Simulation summary

r2SCAN meta-GGA run on monoclinic Zr4BN2 (space group No. 11) finished: DOS within ~0.4 eV of E_F = 0.396 states/eV per atom
HSE06 hybrid DFT run on tetragonal intermetallic CaMg8 (space group No. 139) finished: DOS within ~0.4 eV of E_F = 0.419 states/eV per atom
r²SCAN-L run on tetragonal intermetallic SrAg2GaSn (space group No. 107), neutral Ga-on-Ag antisite defect (Ga_Ag), 25 atoms per supercell finished: DOS within ~0.4 eV of E_F = 0.390 states/eV per atom
r2SCAN meta-GGA run on triclinic La6PtSe3S2 (space group No. 2), neutral vacancy on the La sublattice (V_La) (next to 2 Pt, 1 S and 3 Se), 36 atoms per supercell finished: DOS within ~0.4 eV of E_F = 0.589 states/eV per atom
BEEF-vdW run on ZrCuAl2 (space group C2/m) finished: DOS within ~0.4 eV of E_F = 0.331 states/eV per atom
r2SCAN meta-GGA run on tetragonal potassium lanthanum iron oxide (KLaFe2O6) (space group No. 123), Mn substitutional on Fe (Mn_Fe), substituted fraction x = 1/8 finished: DOS within ~0.4 eV of E_F = 0.131 states/eV per atom, spin polarisation in the vicinity of the Fermi level = 36.93 %, total spin magnetic moment of the cell = 30.92 μB, maximum local spin moment = 3.517 μB
HSE12s+SOC run on tetragonal tantalum selenide (Ta2Se) (space group No. 129), As substitutional on Ta (As_Ta) (14-fold site), substituted fraction x = 1/16 finished: DOS within ~0.4 eV of E_F = 0.432 states/eV per atom
vdW-DF3-opt2 run on tetragonal La2PdZnAs2O2 (space group No. 115), Sn substitutional on As (Sn_As), substituted fraction x = 1/8 finished: DOS within ~0.4 eV of E_F = 0.342 states/eV per atom
DFT (PBEsol) run on orthorhombic intermetallic La2YPt4Ga3 (space group No. 21), neutral Y-on-La antisite defect (Y_La), 30 atoms per supercell finished: DOS within ~0.4 eV of E_F = 0.637 states/eV per atom
MS-PBEl run on TaNb4Ga3 (space group C2/c) finished: DOS within ~0.4 eV of E_F = 0.641 states/eV per atom
r²SCAN+SOC run on monoclinic scandium copper telluride (Sc4CuTe) (space group No. 11) finished: DOS within ~0.4 eV of E_F = 0.954 states/eV per atom
rMS-RPBEl run on A15 V3Au, Rh substitutional on vanadium (Rh_V), substituted fraction x = 1/24 finished: DOS within ~0.4 eV of E_F = 1.283 states/eV per atom
HSE06 hybrid DFT run on Heusler ScAg2In, neutral vacancy on the Ag sublattice (V_Ag), 64 atoms per supercell (remark: doubtful) finished: DOS within ~0.4 eV of E_F = 0.375 states/eV per atom
r²SCAN+rVV10 run on CoPtPdCu (space group P4mm), Li substituting for Cu, 1 in 8 finished: DOS within ~0.4 eV of E_F = 0.711 states/eV per atom, spin polarisation in the vicinity of the Fermi level = -53.98 %, total spin magnetic moment of the cell = 21.04 μB, maximum local spin moment = 2.249 μB
r²SCAN+SOC run on rhombohedral Sn2Si7C (space group No. 160), B substitutional on C (B_C), substituted fraction x = 1/4 finished: DOS within ~0.4 eV of E_F = 0.073 states/eV per atom
DFT (PBEsol) run on monoclinic intermetallic CuIn2Sn2 (space group No. 15) finished: DOS within ~0.4 eV of E_F = 0.427 states/eV per atom